Simulation summary

harmonic transition-state theory on r²SCAN+rVV10//rev-vdW-DF2 gives the reaction Ru(CH3CH(CH2)CH3)Cl(CO)3* → RuCl(CO)3* + CH3CH(CH2)CH3* on Al/Ru-terminated RuAl(110) (remark: the same calculation in rev-vdW-DF2 missed its lab check on barriers; only an estimate, as no saddle converged; the slab's lower magnetic state isn't used) a log10 of the backward rate constant in s⁻¹ (300 °C, per site at unit coverages) of -7.8.
PBEsol (partly with r²SCAN force constants) + T-matrix and Boltzmann transport predicts that a Fe-for-Al substitution in AlSb [F-43m] (charge-neutral, N↑ − N↓ = 5) (remark: the same calculation in r2SCAN missed its lab check; leaves out scattering by the defect's spin or reorientation) has a threshold defect concentration (lowering the lattice thermal conductivity at 300 K by 10%) of 1.8e+19 cm⁻³ and a threshold defect concentration (lowering the lattice thermal conductivity at 300 K by 50%) of 2.4e+20 cm⁻³.
r²SCAN+rVV10 predicts that the reaction Mg-O + HF → Mg-F + H-O of one molecule with one Mg-O bond in MgAl2O4 in the amorphous state (for one 1.96 Å bond chosen for a low-energy transition state, attacked Mg bonded to 5 O, leaving O bonded to 2 Al and 1 Mg at 109° and 133° to that bond) (remark: a learned potential made the glass; other bonds change too; rough, as the saddle's unstable mode wasn't resolved; the attacked bond doesn't fully break) has a zero-point correction to the transition-state energy (relative to the free gas and the empty glass) of 0.00 eV.
r²SCAN predicts that an O atom (bonded to 1 In and 4 Zn; to 1 In and 3 Zn without the defect; 3.33 Å from the defect) at interstitial H (charge -1; as a hydroxyl; nearest metals In at 2.3 Å, In at 2.5 Å, Zn at 2.5 Å, Zn at 2.6 Å and Zn at 2.7 Å) in amorphous multicomponent oxide with In, Ga and Zn cations in a mole ratio of 2:1:3 (remark: not checked against measurements; a learned potential made the glass; metals trap two of the electrons, and in HSE06 such forms are almost never as stable as charge +1; without the cell's charged background, about 0.2 eV higher per unit of positive charge; with the core hole its sign may differ) has an initial-state O 1s binding-energy shift (relative to its element's mean in the defect-free film) of -1.15 eV and an initial-state O 1s binding-energy shift (relative to the same atom without the defect) of -1.69 eV.
r²SCAN predicts that Pt substituted at the Zr position in non-crystalline ZrB2 (site-averaged) (remark: a learned potential made the glass) has a Bader charge of Pt of -0.78 e, a Bader volume of Pt of 19.9 Å³, a magnetic moment of Pt of 0 μB and a distance from Pt to its nearest atom of 2.20 Å.
HISS predicts that the H interstitial in wurtzite BeO [P6_3mc] (net magnetization 0 μB (q = +1), 1 μB (q = 0), metastable geometry for q = +1) (remark: one charge is never the lowest (negative U); such values missed their lab check) has a relaxation energy (charge +1, from the geometry of charge 0) of 4.38 eV and a relaxation energy (charge 0, from the geometry of charge +1) of 4.29 eV.
r²SCAN gives TaAl3 [I4/mmm] (D022 structure, in tension along [111], other stresses relaxed) a distance between the Ta-Al neighbours that the load stretches most (at 12.5% tensile strain) of 3.147 Å.
LDA gives layered hexagonal AlN alloyed with Ca and Ti (16.7% and 16.7% of the cation sublattice, respectively), flat layers imposed (in-plane cell vectors of the wurtzite phase's (0001) plane scaled by +1% biaxial strain, one special quasi-random Al32Ca8Ti8N48 cell) (remark: not checked against measurements) a lattice constant a of 3.261 Å and a lattice constant c of 4.422 Å.
r²SCAN predicts that a pair made of a missing Se atom and the H interstitial in cubic ZnSe (net charge -1 e) (remark: such values missed their lab check, which had only other elements) has an initial-state Zn 2p binding-energy shift from the perfect crystal (mean over 2 atoms 1.9 Å from the defect's centre) of -0.23 eV, an initial-state Zn 2p binding-energy shift from the perfect crystal (mean over 2 atoms 2.5 Å from the defect's centre) of -0.73 eV, an initial-state Se 3d binding-energy shift from the perfect crystal (mean over 4 atoms 3.6 Å from the defect's centre) of -0.30 eV, an initial-state Se 3d binding-energy shift from the perfect crystal (mean over 2 atoms 3.8 Å from the defect's centre, the lower in value of 2 sorts there) of -0.46 eV, an initial-state Se 3d binding-energy shift from the perfect crystal (mean over 2 atoms 3.8 Å from the defect's centre, the higher in value of 2 sorts there) of -0.24 eV and an initial-state Zn 2p binding-energy shift from the perfect crystal (mean over 2 atoms 4.2 Å from the defect's centre) of -0.26 eV.
ωB97X-D3(BJ) gives the reactant complex of the gas-phase protolysis Ni(EtCp)2 + HCOOH → Ni(EtCp)(HCOO) + EtCpH (triplet; EtCpH: 1-ethylcyclopentadiene) a H-C distance (bond that the reaction forms) of 2.21 Å and a H-C Mayer bond order (bond that the reaction forms) of 0.03.
LAK on r²SCAN geometries gives an O atom (bonded to 2 Ga and 1 Zn; 3.62 Å from the defect) at an O vacancy holding two H (charge +2; as one H on metal and a hydroxyl; the missing O was bonded to 2 Ga and 1 Zn; nearest metals Zn at 1.7 Å, Ga at 1.8 Å, Ga at 3.1 Å, Ga at 3.3 Å and Ga at 3.3 Å) in amorphous Ga-Zn oxide (Ga:Zn = 2:1) (remark: such values missed their lab check; a learned potential made the glass; includes a lasting rearrangement of the glass) a quadrupole coupling C_Q of ¹⁷O of 3.14 MHz.
optB88-vdW//rev-vdW-DF2 predicts that the reaction Ni(cyclo[CCHCHCHCH])(CH2CHCH2)* → Ni(CH2CHCH2)* + cyclo[CCHCHCHCH]* on Ni/Si-terminated NiSi(010) (axes b < a < c) (remark: this method puts whole depositions too far uphill; an adsorbate's ring lies on the surface, and has nearly left its metal) has a reaction energy (each species adsorbed separately) of -0.80 eV.
r²SCAN ΔSCF on r²SCAN+rVV10 geometries gives an O atom (in CHO2; bonded to C, and to Zn of the surface) of reacted HCOOH (split into CHO2 (on Zn) and H (on O)) on wurtzite ZnO(10-10) hydroxylated to 3.0 terminal and 3.0 bridging OH plus 3.0 adsorbed H2O per nm² (adsorption density 0.75 nm⁻²) (remark: not checked against measurements; other products may be lower) a core-level O 1s binding-energy shift (relative to O bonded to C in gaseous HCOOH) of -2.34 eV, an initial-state part of the O 1s shift (relative to O bonded to C in gaseous HCOOH) of -0.29 eV and a final-state (screening) part of the O 1s shift (relative to O bonded to C in gaseous HCOOH) of -2.05 eV.
HSE06 predicts that an undercoordinated C site (three Si neighbors, one dangling bond) to which S has been added near the boundary between SiO2 and the polar planes of 4H-SiC (distance from interface 2 1.0 Å, within 4H-SiC, (000-1) C-face in contact with SiO2) (remark: one site in one model) has a net spin moment (charge state 0) of 1 μB, a length of the S atom's shortest bond, to C (charge state 0) of 1.742 Å, an intrinsic atomic orbital (IAO) charge of the S atom (charge state 0) of 0.08 e and a largest Hirshfeld spin of one atom, on S (charge state 0) of 0.58 μB.
LDA gives HfO2:Sc (Pca2₁, 6.25% cation-site substitution, 1.56% of O sites vacant for charge balance) ((111) thin film, +2% epitaxial strain, one Hf30Sc2O63 SQS supercell, lowest unconstrained path found for ferroelectric switching of 32 f.u.) (remark: not checked against measurements; the path passes a structure below both polar states) a switching barrier of 22.3 meV per formula unit.
HSE06 gives a P-for-Y substitution in trigonal YOF a distance from the P atom to its nearest neighbour, O (charge -2) of 1.73 Å and a displacement of the P atom from the lattice site (charge -2) of 1.00 Å.
rev-vdW-DF2 predicts that one Re adatom on pristine θ-TaN(0001) with Ta termination (remark: the same calculation in r2SCAN+rVV10 missed its lab check on barriers) has a hopping diffusion barrier in the easiest direction of 0.381 eV.
r²SCAN predicts that a pair made of the F interstitial and the F interstitial in ZnGaInO4 [P2/m] (ordered cations, spin moment of 1 μB in the -1 charge state and 0 μB in the -2 charge state, with the -2 state in a metastable geometry) (remark: one charge is never the lowest (negative U)) has a mass-weighted displacement ΔQ between the charge states (-1/-2) of 2.39 amu^½ Å and a largest displacement of an atom between the charge states (-1/-2) of 0.15 Å.
r²SCAN ΔSCF on HSE06 geometries predicts that an In atom (bonded to 5 O at 2.05 to 2.21 Å; 5.7 Å from the defect's centre; 3.4 Å into the amorphous InGaZnO4 from the interface) at an O vacancy with added H (charge +3; 0.6 Å into the amorphous InGaZnO4 from the interface) in a stack of amorphous SiO2 on an amorphous InGaZnO4 substrate (structural model 2) (remark: atoms' shifts narrowly missed their lab check; one small model of the interface; includes a wider rearrangement of the stack; atoms move off their sites; the passivant doesn't stay bonded at the defect) has a core-level In 3d binding-energy shift (relative to the mean line inside the amorphous InGaZnO4 without the defect) of 0.75 eV.
r²SCAN molecular dynamics predicts that the recoil ejection of Br from the surface of reconstructed clean monoclinic HfO2(001) after O → 2 Br replacement at a density of 2.8 per nm² (Br knocked outward at 0° to the surface normal, no atom higher, 1 Br-Hf bond to the substrate, 1.06 nm² supercell at 0 K) (remark: not checked against measurements; the fragment may still share charge with the slab where its flight was stopped) has an outward kinetic energy left to the Br once it has escaped (estimated after a recoil of 5.589 eV) of 0.01 eV.
r²SCAN+rVV10 predicts that an unsupported 10-cation-layer (111) slab cleaved from ferroelectric o-Hf0.5Zr0.5O2 (Pca21) (spontaneous polarization along c, Hf and Zr on alternating atomic planes, 1 F⁻ per 45 Å² added at the positive surface with an equal number of O exchanged for F at the negative one) (remark: not checked against measurements) has a mean cation Bader charge in cation layer 7 (counted from the polarization's positive face) of 2.67 e, a mean cation Bader charge in cation layer 8 (counted from the polarization's positive face) of 2.67 e, a mean cation Bader charge in cation layer 9 (counted from the polarization's positive face) of 2.68 e and a mean cation Bader charge in cation layer 10 (counted from the polarization's positive face) of 2.66 e.
r²SCAN+rVV10 predicts that the band of the Si-O stretch of OH bonded to Hf and Si (one mode per cell) at the reacting site after the step O-H* + Hf(NEt2)4 → O-Hf(NEt2)3* + HNEt2 on hydroxylated (101) face of α-cristobalite SiO2 with 4.9 OH nm⁻² present as single silanols (supercell cross-section 1.6 nm²) (remark: such values missed their lab check in r2SCAN+rVV10; the product may have lower forms) has a harmonic wavenumber of 875 cm-1 and a harmonic wavenumber with D in place of H of 874 cm-1.
r²SCAN gives an O atom (bonded to 1 Ga and 3 Zn; 3.14 Å from the defect) at interstitial H (charge -1; as a hydroxyl; nearest metals Ga at 2.4 Å, Zn at 2.5 Å, Zn at 2.5 Å, Ga at 2.8 Å and Ga at 3.0 Å) in amorphous ternary oxide containing gallium and zinc in a mole ratio of 1 to 1 (remark: such values missed their lab check; a learned potential made the glass; metals trap two of the electrons) a quadrupole coupling C_Q of ¹⁷O of 4.10 MHz and a field-gradient asymmetry η of 0.26.
HSE06 on r²SCAN+rVV10 geometries gives (Al, Y)-codoped HfO2 in the antipolar Pbca structure (3.12% and 3.12% cation substitution, respectively, with compensating vacancies at 1.56% of O sites) (fully relaxed Hf30AlYO63 supercell, one special quasi-random structure) (remark: not checked against measurements) a highest filled level relative to the polar Pca21 phase's (aligned at the anions) of -0.12 eV and a lowest empty level relative to the polar Pca21 phase's (aligned at the anions) of 0.26 eV.
HSE06 gives substitutional B on the Si site with added H near the Si4O5N2/Si(001) interface (Si side of interface 1, d = 3.5 Å) (remark: one site in one model; one charge is only metastable; this method missed its lab check) a transition level above valence band of Si (0/-1) of 1.41 eV.
r²SCAN+rVV10 gives a supported Ni_2 cluster on a single layer of MoTe2 (no reaction with the surface) (remark: this method missed its lab check; an atom lies within the surface; rests on an intact structure that is metastable against reacting with the surface; the flat form isn't level) an energy of the heaped or upright form less the flat-lying form of -0.14 eV.
PBEsol predicts that the band of the antisymmetric N-H stretch of hydrogen-bonded NH2 bonded to Al (one mode per cell) at the reacting site before the step N-H* + N-Hf(NH2)3* → (N)2Hf(NH2)2* + NH3 (earlier: HfCl4 binds at N-H and loses Cl as HCl, then NH3 replaces the grafted group's Cl with NH2, releasing HCl (three times)) on AlN(10-10) passivated with one NH2 group on every outermost Al and one H atom on every outermost N (supercell cross-section 0.9 nm²) (remark: not checked against measurements; another conformer than in r2SCAN+rVV10) has an infrared intensity (per cell, field normal to the surface) of 0.2 km/mol.
RPBE//r²SCAN+rVV10 predicts that the ligand transfer F* + BF2Cl → Cl* + BF3, which hands Cl to a top Li atom (originally bonded to 5 F) on LiF(100) (1.18 nm^2 surface supercell) (remark: not checked against measurements; the product has a lower form) has a reaction energy (from the separated reactants to the separated products) of 0.98 eV and a desorption energy of the gaseous product of 0.09 eV.
LAK on r²SCAN geometries gives an O atom (neighbours Zn at 1.87 Å (which has 3 O), Zn at 1.94 Å (4 O), Zn at 2.03 Å (4 O), Zn at 2.04 Å (4 O); 2.04 Å from the defect) at an O vacancy holding one H (charge 0; as H on metal; the missing O was bonded to 4 Zn; nearest metals Zn at 1.9 Å, Zn at 2.1 Å, Zn at 2.1 Å, Zn at 2.7 Å and Zn at 3.3 Å) in amorphous ternary oxide containing indium and zinc in a mole ratio of 1 to 3 (remark: a learned potential made the glass; the structure isn't a minimum in HSE06; it may ionize in a larger cell; this form is never the stable one in HSE06) a net s spin on the atom (in its PAW sphere) of 0.004 electrons and a net p spin on the atom (in its PAW sphere) of 0.040 electrons.
HSE06 predicts that a pair made of a Hf-for-Si substitution and the O interstitial in β-Si3N4 (ground-state structure at each charge state q) (remark: not checked against measurements) has a transition level above valence band (0/-2) of 2.32 eV, a pressure coefficient of the transition level's height above the valence band (0/-2) of 2 meV/GPa and a pressure coefficient of the transition level's depth below the conduction band (0/-2) of 12 meV/GPa.
HSE06-D3(BJ)//r²SCAN+rVV10 predicts that the etch step (*Ge)GeH3 + H2O(g) → *GeH + GeH3(OH)(g) (H2O breaking the last Ge-Ge back bond) on Ge(111) with a monolayer of H (one on each outermost Ge atom) (supercell cross-section 1.25 nm²) (remark: r2SCAN+rVV10 missed its lab check on barriers) has an activation barrier (from the adsorbed state) of 1.65 eV, a transition-state energy (relative to the separated reactants) of 1.52 eV, a reverse barrier (from the adsorbed products) of 1.13 eV and an overall barrier (largest rise from any state to a later one, desorption included) of 1.65 eV.
r²SCAN+rVV10 gives I-covered InP(110) at a coverage of 5.4 I atoms/nm², starting from the clean surface (1.47 nm^2 surface supercell) (remark: a rebuilt layer, which a real surface needn't reach; this method missed its lab check on level shifts) a highest occupied level of the slab's upper half (relative to vacuum) of -6.27 eV and a lowest unoccupied level of the slab's upper half (relative to vacuum) of -4.88 eV.